Computed values

In the lab, LiOH (P4/nmm) shows a formation enthalpy of -487.5 kJ/mol (298 K, reaction-solution calorimetry). Within optB86b-vdW, LiOH [P4/nmm] is found to have a formation energy from the elements of -1.62 eV atom⁻¹.
Within DFT-PBE, GdBO₃ [Pbcm] is found to have a formation energy from the elements of -2.86 eV atom⁻¹.
Within HSE06+D3, CoMnSe₂ [R3m] is found to have a formation energy from the elements of -0.88 eV atom⁻¹.
Within DFT-r2SCAN, Ca2Mn3Sb2O12 [R3] is found to have a formation energy from the elements of -2.20 eV atom⁻¹.
Within r²SCAN+U, Li₂VO₂F [C2/m] is found to have a formation energy from the elements of -2.66 eV atom⁻¹.
Within r²SCAN+D4, AgPaSe₃ [Cmcm] is found to have a formation energy from the elements of -1.12 eV atom⁻¹.
Within r²SCAN+D4, Sb6Te7Se2 [P-3m1] is found to have a formation energy from the elements of -0.15 eV atom⁻¹.
MnCu₂Zn [F4̄3m] was studied in DFT-r2SCAN, where its formation energy from the elements equals -0.05 eV atom⁻¹.
Pt₃In₇ [Im3̄m] was studied in DFT-r2SCAN, where its formation energy from the elements equals -0.54 eV atom⁻¹.
Ni₁₁Be₉ [C2/m] was studied in DFT-r2SCAN, where its formation energy from the elements equals -0.39 eV atom⁻¹.
Within optB86b-vdW, NaHoO₂ [R3̄m] is found to have a formation energy from the elements of -2.99 eV atom⁻¹.
MgCoSi [Pnma] was studied in DFT-r2SCAN, where its formation energy from the elements equals -0.31 eV atom⁻¹.
Within DFT-r2SCAN, Na₂SiSe₃ [C2/m] is found to have a formation energy from the elements of -0.97 eV atom⁻¹.
Within DFT-r2SCAN, La₃MnAs₃O [R3m] is found to have a formation energy from the elements of -1.89 eV atom⁻¹.
CuMnCrO₆ [P1̄] was studied in r²SCAN+U, where its formation energy from the elements equals -1.44 eV atom⁻¹.
Within r²SCAN+rVV10, Zr₃Ni₃Sb₄ [I4̄3d] is found to have a formation energy from the elements of -0.74 eV atom⁻¹.